Calculated properties

At the r2SCAN + spin-orbit coupling level, hexagonal MnRuGe (P6̄2m, #189) shows a μ_orb of Mn (spins ∥ c) of 0.022 Bohr magnetons, a μ_orb of Ru (spins ∥ c) of 0.009 Bohr magnetons, a m_orb(Mn) for M ∥ a of 0.024 Bohr magnetons and a m_orb(Ru) for M ∥ a of 0.007 Bohr magnetons.